First-principles data

La4SnSe3 in I4/mmm, no. 139 was studied in OFR2, where its DOS near EF (about ±0.4 eV) equals 0.457 states/eV per atom.
Within PBEsol+SOC, C15 TaCo2 is found to have a DOS near EF (about ±0.4 eV) of 1.490 states/eV per atom, a largest on-site spin moment of 0.358 μ_B and a maximum magnitude of the site-projected orbital moment of 0.028 μ_B.
TaNb2Mo2Rh in I4mm, no. 107 (under 16 GPa pressure) was studied in DFT-HSE06, where its DOS near EF (about ±0.4 eV) equals 0.446 states/eV per atom.
YC2 in Fmmm, no. 69 was studied in DFT (LDA), where its DOS near EF (about ±0.4 eV) equals 0.270 states/eV per atom.
Within DFT-HSE06, W3Co in Pm-3n, no. 223 is found to have a DOS near EF (about ±0.4 eV) of 0.487 states/eV per atom, a spin polarisation near the Fermi level of -7.68 %, a highest Gamma-point phonon wavenumber of the calculated cell of 255.8 1/cm and a largest on-site spin moment of 2.170 μ_B.
Ti2TaNbCu8 in C2/m (+1% biaxial strain in the (010) plane) was studied in DFT-PBEsol, where its DOS near EF (about ±0.4 eV) equals 0.441 states/eV per atom, its strain energy equals 2.952 meV per atom and its mean in-plane stress (negative in compression) equals 3.615 GPa.
Within rVV10, WTiSe3Te in P3m1 (-1.5% biaxial strain in the (0001) plane) is found to have a DOS near EF (about ±0.4 eV) of 0.449 states/eV per atom, a strain energy of 4.950 meV per atom and a mean in-plane stress (negative in compression) of -2.171 GPa.
Within MS-B86bl, Ni2InSn in P4/mmm, no. 123 is found to have a DOS near EF (about ±0.4 eV) of 0.355 states/eV per atom.
Sr4Ir4AlGaSi2 in I4mm, no. 107 was studied in DFT-HSE06, where its DOS near EF (about ±0.4 eV) equals 0.411 states/eV per atom, its VRH shear modulus G equals 37.92 GPa, its Young's modulus (Voigt–Reuss–Hill average) equals 88.45 GPa, its highest Gamma-point phonon wavenumber of the calculated cell equals 384.1 1/cm, its mixing energy relative to Sr2Ir2GaSi and Sr2Ir2AlSi in the P4mm structure equals -0.468 meV per atom and its Hill-averaged Poisson ratio equals 0.166.
Within LAK, HfRu2TiO8 in Cmm2, no. 35 is found to have a DOS near EF (about ±0.4 eV) of 0.448 states/eV per atom.
LaCoAgSi2 in F222, no. 22 was studied in DFT-r2SCAN, where its DOS near EF (about ±0.4 eV) equals 0.343 states/eV per atom, its spin polarisation near the Fermi level equals -9.36 %, its highest Gamma-point phonon wavenumber of the calculated cell equals 371.9 1/cm, its largest on-site spin moment equals 1.694 μ_B and its mixing energy relative to LaAg2Si2 and LaCo2Si2 in the I4/mmm structure equals 89.41 meV per atom.
Within r²SCAN+SOC, Y6P3TeS2 in C2/m, no. 12 is found to have a DOS near EF (about ±0.4 eV) of 0.327 states/eV per atom.